formula, space group, case, functional, remark, result
"MoF₆* + H* → MoF₅* + HF* on Mo₃Si(110) (Si termination, precovered with 14.8 H per nm²)", -, supercell area of 1.35 nm², harmonic transition-state theory on optB88-vdW//rev-vdW-DF2, "the same calculation in rev-vdW-DF2 missed its lab check on clean surfaces' barriers; the layer rearranges into a higher form than its reference, and a lower one may exist; may be too fast, as any rise to the separated fragments isn't counted", "log10 k_fwd (s⁻¹ per site, unit coverages) at 200 °C -7.8; log10 k_fwd (s⁻¹ per site, unit coverages) at 300 °C -4.1; log10 k_fwd (s⁻¹ per site, unit coverages) at 400 °C -1.6"
Sb-doped cubic SrTiO₃ (Pm-3m) with 3.7% of the Ti sites substituted (6.2×10²⁰ cm⁻³), -, "periodically repeated neutral dopants, lattice constants fixed at the undoped r2SCAN values", r2SCAN, the same calculation in HSE06 missed its lab check; forms that distort the whole host were lower, spin–orbit coupling (SOC) correction to the optical mass for rigid-band filling of the pure host to the same electron density 2 %
amorphous In-Ga-O with In:Ga = 1:2, -, "O atom (of a hydroxyl; neighbours Ga at 2.02 Å (which has 6 O), In at 2.26 Å (5 O), In at 2.35 Å (7 O); H at 0.994 Å; 0.99 Å from the defect) at interstitial H (charge -1; as a hydroxyl; nearest metals Ga at 2.3 Å, Ga at 2.5 Å, In at 2.5 Å, Ga at 2.9 Å and In at 3.0 Å)", r2SCAN, "not checked against measurements; a learned potential made the glass; metals trap two of the electrons, and in HSE06 such forms are almost never as stable as charge +1; includes a lasting rearrangement of the glass; without the cell's charged background, about 0.2 eV higher per unit of positive charge; with the core hole its sign may differ", initial-state O 1s core-level shift (CLS) from the mean O binding energy in the defect-free film 0.55 eV; initial-state chemical shift of the O 1s XPS binding energy from the same atom's defect-free value 1.35 eV
MoP, "P-6m2, no. 187", interstitial vanadium diffusion, PBEsol on r2SCAN geometries, not checked against measurements, migration energy along [001] 0.88 eV; Em (3D) 1.46 eV; highest saddle-point energy along the V diffusion path relative to bulk V 6.01 eV
reaction MoO2(acac)2* → MoO2(acac)* + acac* on Mo(110) precovered with 5.7 CH3 per nm², -, "1.75 nm² cell, acac: acetylacetonate", RPBE//rev-vdW-DF2, "only an estimate, as no saddle converged", "transition-state energy relative to the adsorbed reactant 1.71 eV; TS energy vs. gas-phase reactant 1.56 eV; transition-state energy relative to that on the clean surface, both referenced to the gas phase 4.07 eV"
"Si₂H₆* + Cl* → SiH₃SiH₂* + HCl* on NiSi₂(111) (Si termination, precovered with 8.7 Cl per nm²)", -, supercell area of 1.15 nm², rev-vdW-DF2, "this method missed its lab check on clean surfaces' barriers; the barrier may be too high, as the path starts above the reactants' lowest state; the surface itself rearranges; the layer rearranges into a higher form than its reference, and a lower one may exist; a lower path, on which other bonds change too, may exist", "transition-state energy relative to that on the clean surface, both referenced to the gas phase 2.58 eV"
alpha-Al2O3, R-3c, "Ag on Al's site, net spin 1 μB at charge -1 and 0 μB at charge -2", HSE06, "such barriers missed their lab check, and real ones can be far lower", "electron capture barrier Eb (classical, CCD, initial charge state q = -1) 1.72 eV; Eb (Marcus), electron capture, q = -1 1.42 eV; Marcus barrier for hole capture in charge state -2 0.84 eV"
isolated Mg adatom at the B-type step (triangular microfacet) on Hf(0001), -, -, RPBE, the same calculation in r2SCAN+rVV10 missed its lab check on barriers, "Ed on the upper terrace (hop mechanism) 0.125 eV; activation energy for step descent via the exchange mechanism, starting at the upper edge 0.932 eV; Schwoebel barrier for exchange at the step edge (descent saddle less terrace saddle) 0.838 eV"